Calculated properties

formula & space group & case & theory & remark & result & experiment \\
\hline
YSi2 & P6/mmm & Bi substituting for Si, 1 in 16 & DFT (r2SCAN) & - & unit cell dimension a 4.172 Å; cell length c 3.997 Å; average nearest-neighbor distance at the 3-coordinate dopant site 2.697 Å; ΔV/V (per-atom volumes) 4.964 % & - \\
Mg3Sc3Pd2Au(10-10) slab & P-62m, #189 & 6.2 Å thick layer & DFT-PBEsol & - & density of states within about 0.2 eV of the Fermi energy 0.947 states/eV per atom & - \\
Fe7PtNi6 & P4/mmm, #123 & Mn_Fe (site 1 of 4), Mn doping level: 14.3% & DFT-PBEsol & - & unit cell dimension a 2.525 Å; cell length c 24.59 Å; average nearest-neighbor distance at the 12-coordinate dopant site 2.537 Å; ΔV/V (per-atom volumes) -0.299 % & - \\
vanadium monosulfide & Pnma, #62 & - & SCAN & doubtful: it includes the strain energy of another functional's geometry & formation energy from the elements -1.03 eV per atom & VS (B8, P63/mmc): formation enthalpy -188 kJ/mol (298 K) \\
BaIrO5 & P-1 & (010) surface, 11.6 Å film & hybrid DFT (HSE06) & doubtful: it includes the strain energy of another functional's geometry & surface energy 0.30 J/m2 & - \\
W2MoS4Te2 & - & neutral Mo_Te (next to 1 Mo and 2 W) in a sheet, 27-site supercell & DFT-PBEsol & - & M_tot per cell 2 μB; largest atomic spin magnetic moment 1.453 μB & - \\
monoclinic wolframite-type copper tungstate(001) slab & - & 10.0 Å thick layer & AM05 & not the ground state; doubtful: the smearing may have much effect on the result & net spin moment 0.00 Bohr magnetons per atom & - \\
Ta12OsRu3 & I4/mmm, #139 & - & DFT-PBEsol & - & formation energy from the elements -0.25 eV per atom & - \\
ordered WSi1.5Ge0.5(010) slab & Amm2, #38 & 9.1 Å thick layer & DFT (r2SCAN) & - & mean NN distance 2.521 Å; distance between the top and bottom atomic planes of the slab 7.401 Å; minimum atomic pair distance r_min 2.466 Å & - \\
A15 trichromium silicide & - & Cu_Cr, substituted fraction x = 1/24 & DFT (LDA) & - & density of states within about 0.4 eV of the Fermi energy 0.752 states/eV per atom & - \\
MnIr2Al3(110) slab & P4/mmm, #123 & 8.3 Å thick layer & DFT-PBEsol & - & work function φ 4.93 eV & - \\
uranium dinitride & Fm-3m, #225 & - & mTASK & - & calculated minimum vertical band gap 1.287 eV & - \\
BaSrZnAl & R3m, #160 & neutral Ba_Sr, 28-site supercell & DFT (r2SCAN) & - & density of states within about 0.4 eV of the Fermi energy 0.909 states/eV per atom & - \\
CrCoP(001) slab & Pnma, #62 & 6.6 Å thick layer & DFT (r2SCAN) & doubtful & work function φ 4.13 eV & - \\
Cs2NaCrF6 & Fm-3m & (110) surface, 9.2 Å film & PBEsol+DMFT & - & maximum long-time d-shell magnetic moment in the paramagnetic phase 2.928 μB; maximum equal-time d-shell moment 3.011 μB & - \\
skippenite (Bi2Se2Te) & R-3m & Ru substituting for Bi, 1 in 14 & rVV10 & - & substitution energy E_sub 1.42 eV & - \\
Sr2CuO2Br & R-3m, #166 & Te_Br, substituted fraction x = 1/4 & DFT (r2SCAN) & - & M_tot per cell 1 μB; largest atomic spin magnetic moment 0.234 μB & - \\
Ag6Al(0001) slab & R-3, #148 & 4.7 Å thick layer & DFT (r2SCAN) & - & work function φ 4.41 eV & - \\
Ba2La4Sb3O2 & I4/mmm, #139 & neutral B_i, 33-site supercell & TM & - & density of states within about 0.4 eV of the Fermi energy 0.463 states/eV per atom & - \\
CuAs2Se & P3m1, #156 & - & DFT (r2SCAN) & doubtful: it includes the strain energy of another functional's geometry & formation energy from the elements -0.07 eV per atom & - \\
SnZrBr6 & R-3 & (11-20) surface, 10.2 Å film & HISS & - & conduction band minimum below the vacuum level 4.34 eV & - \\
Mo2Rh2Pt5 & C2/m, #12 & - & PET-MAD-S 1.6 (machine-learned potential) & - & V/N 14.9 A^3/atom & - \\
Ca2PtSi & R3m, #160 & neutral Si_Pt, 28-site supercell & mBEEF & - & density of states within about 0.4 eV of the Fermi energy 0.593 states/eV per atom & - \\
Ag4ZnIn2(001) slab & C2/m, #12 & 14.6 Å thick layer & DFT-PBEsol & - & surface energy 0.70 J/m2 & - \\